Calculated properties

crystal  space group  functional  result  expt.
Ho2Ag4InAl  P4/mmm  r2SCAN meta-GGA  density 9.38 g/cm³; energy above competing phases 4 meV/atom; states at Fermi level 0.33 per eV per atom  -
TaSbO4  #15  r2SCAN meta-GGA  density 7.41 g/cm³; energy above competing phases 6 meV/atom; cohesive energy 6.06 eV/atom  TaSbO4 (stibiotantalite, Pna21): density = 7.53 g/cm³
KCuBeCl4  I-4  r2SCAN meta-GGA  density 2.49 g/cm³; energy above competing phases 23 meV/atom  -
RbKWO4  #12  GGA-PBEsol  density 4.61 g/cm³  -
YAsSe  #62  r2SCAN meta-GGA  density 5.99 g/cm³; energy above competing phases -35 meV/atom; cohesive energy 4.83 eV/atom; states at Fermi level 0.00 per eV per atom  -
EuYbSnCl6  #174  r²SCAN+rVV10  density 5.18 g/cm³; cohesive energy 3.99 eV/atom  -
Y5Ru2  #15  GGA-PBE  density 5.87 g/cm³; energy above competing phases -7 meV/atom; cohesive energy 5.25 eV/atom; states at Fermi level 0.82 per eV per atom  -
NaRaCoH6  F-43m  r2SCAN meta-GGA  density 4.45 g/cm³; energy above competing phases -9 meV/atom; cohesive energy 2.77 eV/atom  -